DFT results

When Fe₃Co₃Pb₂C₂ (No. 47) (+1.5% (100) biaxial strain) is calculated with GGA-PBEsol, the DOS within ~0.2 eV of E_F is 0.942 states/eV per atom, the DOS spin polarization near E_F is -18.49 %, the largest on-site spin moment is 1.619 μ_B, the E_strained − E_unstrained is 4.040 meV atom⁻¹ and the half-trace of the in-plane stress tensor (compression negative) is 4.549 GPa.